Calculated properties

According to ωB97X-D3(BJ), gaseous Hf(NHSi(OSiH3)3)I3 has a dipole moment of 3.72 D.
According to harmonic transition-state theory on r2SCAN+rVV10//rev-vdW-DF2, the reaction Ru(CH2CHCHCH2)(CO)3* → Ru(CH2CHCHCH)(CO)3* + H* on Ru(0001) (remark: the same calculation in rev-vdW-DF2 missed its lab check on barriers) has a log10 of the forward rate constant in s⁻¹ (200 °C) of 11.2, a log10 of the forward rate constant in s⁻¹ (300 °C) of 11.5, a log10 of the forward rate constant in s⁻¹ (400 °C) of 11.8, a log10 of the backward rate constant in s⁻¹ (300 °C, per site at unit coverages) of 7.3 and a log10 of the reaction probability per collision from the gas (300 °C) of 0.0.
According to DFT (LDA), rutile-type TiO<sub>2</sub> ((001)-oriented film with 25% of the coherent strain on SnO<sub>2</sub>, P42/mnm symmetry, axes of the ideal rutile cell, a ≤ b, monodomain at 0 K and fixed strain) (remark: the same calculation in r2SCAN+rVV10 missed its lab check; undoped rutile TiO2 comes out much too soft) has a mean static permittivity of 353, a static permittivity normal to the film of 499, a static permittivity along a of 280, a static permittivity along b of 280 and a static permittivity along c of 499.
According to rev-vdW-DF2//r2SCAN+rVV10, the reaction [C6H5S]* + HfCp(NMe2)3 → NMe2* + [C6H5S]Hf(C5H5)(NMe2)2 (HfCp(NMe2)3 = (cyclopentadienyl)tris(dimethylamido)hafnium) at a full inhibitor layer of benzenethiol (bound by PhSH + NH2* → C6H5S* + NH3; 3.4 per nm²) on amorphous Si<sub>3</sub>N<sub>4</sub> surface with 4.3 NH<sub>2</sub> nm⁻² and 4.3 NH nm⁻² (slab cell with a surface area of 1.16 nm²) (remark: not checked against measurements; from a constrained structure, not a true saddle; its edge-sharing tetrahedra may be unusually reactive; one patch of a glass that a learned potential made; the slab has a lower form) has a transition-state energy (relative to the separated reactants) of 5.08 eV and an activation barrier (from the adsorbed state) of 5.74 eV.
According to HSE06 on r2SCAN geometries, an In atom (neighbours O at 2.08, 2.18, 2.23, 2.28 and 2.33 Å; nearest metal Zn at 3.03 Å; 2.13 Å from the defect) with the most spin in its sphere at an O vacancy (charge +1; the missing O was bonded to 2 In and 2 Zn; nearest metals Zn at 1.9 Å, In at 2.1 Å, In at 2.4 Å, Ga at 3.0 Å and Zn at 3.4 Å) in amorphous-phase InGaZnO<sub>4</sub> (remark: a learned potential made the glass; it may ionize in a larger cell; this form is never the stable one in HSE06) has a net s spin on the atom (in its PAW sphere) of 0.075 electrons, a net p spin on the atom (in its PAW sphere) of 0.057 electrons and a net d spin on the atom (in its PAW sphere) of 0.012 electrons.
According to ωB97X-D3(BJ), vapor-phase ligand exchange between MoO<sub>2</sub>F<sub>2</sub> and SiH<sub>3</sub>N(CH<sub>3</sub>)<sub>2</sub> giving MoO<sub>2</sub>(N(CH<sub>3</sub>)<sub>2</sub>)F and SiH<sub>3</sub>F has a Mo-N distance (new bond in the first product) of 1.90 Å, a Mo-N Mayer bond order (new bond in the first product) of 1.02, a Hirshfeld charge on the Mo in the first product of 0.97 e, a Si-F distance (new bond in the second product) of 1.61 Å, a Si-F Mayer bond order (new bond in the second product) of 1.06 and a Hirshfeld charge on the Si in the second product of 0.43 e.
According to DFT (r2SCAN), a free-standing 2.96 nm thick (110) film of Al in Fm-3m (21 atomic layers, 300 K, current along [1-10]) (remark: not checked against measurements) has a ballistic conductance per width of 46.8 G₀/nm, a ballistic conductance per cross-sectional area of 1.23 ×10¹⁵ S/m², a ratio to the bulk's ballistic conductance per area of 0.892 and a ratio to the bulk's conductivity (at the same constant relaxation time) of 0.780.
According to r2SCAN on r2SCAN+rVV10 geometries, a surface Ge atom (bonded to H, 2 Ge and Si; level with the surface's top heavy atom) of Si0.5Ge0.5(100)-(2×1), with one H on each dimer atom (remark: one random arrangement of the alloy) has a Bader charge of Ge (ground state) of 0.21 e and a Bader charge of Ge (with the core hole, counting its charge) of -0.18 e.